{"formula": "Ge2 Hg1 S2", "sg": "R3̄m", "xc": "PET-OMAD-S (machine-learned potential)", "formation energy [eV/atom]": -0.20}
{"formula": "Al1 N1 Ni1 Sc1", "sg": "P4/nmm", "xc": "HSE06", "remark": "doubtful: it includes the strain energy of another functional's geometry", "formation energy [eV/atom]": -1.01}
{"formula": "As1 Au1 Sr1", "sg": "I4₁md", "xc": "MACE-MPA-0 (machine-learned potential)", "formation energy [eV/atom]": -0.89}
{"formula": "Sb1 Sc1 Te1", "sg": "I4/mmm", "xc": "SCAN+rVV10", "remark": "doubtful: it includes the strain energy of another functional's geometry", "formation energy [eV/atom]": -0.94}
{"formula": "Au3In2Bi2", "sg": "C2/m", "xc": "PBEsol", "formation energy [eV/atom]": -0.06}
{"formula": "Ca2 Ga2 Sr1", "sg": "P4/mbm", "xc": "MACE-MPA-0 (machine-learned potential)", "remark": "doubtful: it relaxed to a cell whose proportions differ from the given one's by over 8%", "formation energy [eV/atom]": -0.34}
{"formula": "SnBiSe", "sg": "P3m1", "case": "sheet, 1 layer", "xc": "SCAN", "remark": "doubtful: it includes the strain energy of another functional's geometry", "formation energy [eV/atom]": -0.13}
{"formula": "Sc2SbTe", "sg": "R-3m", "xc": "r²SCAN+SOC", "remark": "doubtful: it includes the strain energy of another functional's geometry", "formation energy [eV/atom]": -1.25}
{"formula": "AuAl8", "sg": "I4/mmm", "xc": "SevenNet-l3i5 (machine-learned potential)", "formation energy [eV/atom]": -0.05}
{"formula": "C2 P1 Se1 Ti4", "sg": "P6̄m2", "xc": "PET-OMAD-S (machine-learned potential)", "formation energy [eV/atom]": -1.17}
{"formula": "Ru12AlGa2", "sg": "I4/m", "xc": "HSE06", "remark": "doubtful: it includes the strain energy of another functional's geometry", "formation energy [eV/atom]": -0.03}
{"formula": "Pb2 Pt3 Zn1", "sg": "Cmcm", "xc": "optB88-vdW", "remark": "doubtful: it includes the strain energy of another functional's geometry", "formation energy [eV/atom]": -0.19}
{"formula": "Ir1 Rh1 Ti4", "sg": "P4/mmm", "xc": "SG4", "remark": "doubtful: it includes the strain energy of another functional's geometry", "formation energy [eV/atom]": -0.67}
{"formula": "Bi1 O5 Sr1 V1", "sg": "P1̄", "xc": "r2SCAN", "formation energy [eV/atom]": -2.56}
{"formula": "Ag2 Ba1 S4 V1", "sg": "I222", "xc": "mBEEF", "remark": "doubtful: it includes the strain energy of another functional's geometry", "formation energy [eV/atom]": -1.00}
{"formula": "D019 MoIr₃", "xc": "HSE06", "remark": "doubtful: it includes the strain energy of another functional's geometry", "formation energy [eV/atom]": -0.39}
{"formula": "O4 Sn2 Ti1", "sg": "P4₂/mbc", "xc": "BLYP", "remark": "doubtful: it includes the strain energy of another functional's geometry", "formation energy [eV/atom]": -2.12}
{"formula": "Co2 Cu4 Ni1 Pt1", "sg": "P3m1", "xc": "MACE-MPA-0 (machine-learned potential)", "formation energy [eV/atom]": 0.09}
{"formula": "Co1 Cu2 Pt1", "sg": "I4̄m2", "xc": "MACE-MPA-0 (machine-learned potential)", "formation energy [eV/atom]": -0.01}
{"formula": "Tl3Sb2AsTe6", "sg": "C2/m", "xc": "r2SCAN", "formation energy [eV/atom]": -0.21}
{"formula": "Cd3 Mg1 S2 Te4 Zn2", "sg": "Cm", "xc": "LDA", "remark": "doubtful: it includes the strain energy of another functional's geometry", "formation energy [eV/atom]": -0.48}
{"formula": "Pb5 S3 Se3 Sn1", "sg": "P3m1", "xc": "HSE06", "remark": "doubtful: it includes the strain energy of another functional's geometry", "formation energy [eV/atom]": -0.54}
{"formula": "Cl8 K1 Na1 Tl2", "sg": "I4̄", "xc": "r2SCAN", "formation energy [eV/atom]": -1.33}
{"formula": "TiSi2-type RuAl₂", "xc": "PET-OMat-S+D3(BJ) (machine-learned potential)", "formation energy [eV/atom]": -0.68}
{"formula": "Ba2 Bi2 Sn1", "sg": "C2/m", "xc": "PBEsol", "formation energy [eV/atom]": -0.71}
{"formula": "Ga1 In3 Rh3", "sg": "R3̄m", "xc": "N12", "remark": "doubtful: it includes the strain energy of another functional's geometry", "formation energy [eV/atom]": -0.43}
{"formula": "Bi1 S2 Sb3 Te4", "sg": "Pm", "xc": "r²SCAN+D3(BJ)", "formation energy [eV/atom]": -0.20}
{"formula": "MoReS4", "sg": "C2/m", "xc": "MACE-MPA-0 (machine-learned potential)", "remark": "doubtful: it includes the strain energy of another functional's geometry", "formation energy [eV/atom]": -0.62}
{"formula": "GeO2", "sg": "C2/c", "xc": "PBEsol", "formation energy [eV/atom]": -1.64, "expt.": "GeO2 (phase not stated): formation enthalpy -580 kJ/mol (298 K)"}
{"formula": "C3 Hf4", "sg": "R3̄m", "xc": "rVV10", "remark": "doubtful: it includes the strain energy of another functional's geometry", "formation energy [eV/atom]": -0.83}
{"formula": "In6Ga6As11P", "sg": "Amm2", "xc": "r2SCAN", "formation energy [eV/atom]": -0.33}
{"formula": "Ag4 Al1 Ga1", "sg": "P321", "xc": "r2SCAN", "formation energy [eV/atom]": -0.03}